Computed values

DFT (PBEsol) predicts that monoclinic Fe3CoPdNi (Cm) (uniaxially strained by +2.4% along [001], zero transverse strain) has a density of states within about 0.2 eV of the Fermi level of 0.866 states/eV per atom, a spin polarisation near the Fermi level of -61.50 %, a largest spin moment on one atom of 2.724 μB, an energy relative to the unstrained cell of 7.072 meV/atom and a uniaxial stress, positive in tension of 7.566 GPa. DFT (r2SCAN) predicts that Ru6Ge2Si (P-6) (-1% biaxial strain in the (0001) plane) has a density of states within about 0.2 eV of the Fermi level of 0.717 states/eV per atom. rSCAN predicts that orthorhombic TiSi (Cmmm) (+1.5% strain applied along the [001] axis) has a density of states within about 0.2 eV of the Fermi level of 0.535 states/eV per atom. DFT (r2SCAN) predicts that W3Re (P2/m) (+2% biaxial strain in the (001) plane) has a density of states within about 0.2 eV of the Fermi level of 0.650 states/eV per atom and a mean Fermi velocity of 6.378 10⁵ m/s. DFT (r2SCAN) predicts that monoclinic BaHgPb (C2/m) ((001) in-plane biaxial strain of +1.5%) has a density of states within about 0.2 eV of the Fermi level of 0.204 states/eV per atom, an energy relative to the unstrained cell of 2.799 meV/atom and a mean in-plane stress, positive in tension of 0.988 GPa. WC predicts that alpha-Ti (P63/mmc) (+2.4% biaxial strain in the (0001) plane) has a density of states within about 0.2 eV of the Fermi level of 1.092 states/eV per atom and a mean Fermi velocity of 2.663 10⁵ m/s. DFT (PBEsol) predicts that alpha-TiPt (at the lattice parameters of MoPt) has a density of states within about 0.2 eV of the Fermi level of 0.986 states/eV per atom, a mean Fermi velocity of 3.349 10⁵ m/s, a Drude plasma energy (mean over directions) of 5.066 eV and a resistivity times mean free path, ρλ (mean over directions) of 8.468 10⁻¹⁶ Ω m². DFT (PBEsol) predicts that rutile VO2 (P42/mnm) has a density of states within about 0.2 eV of the Fermi level of 0.521 states/eV per atom, a spin polarisation near the Fermi level of 91.60 % and a largest spin moment on one atom of 0.914 μB.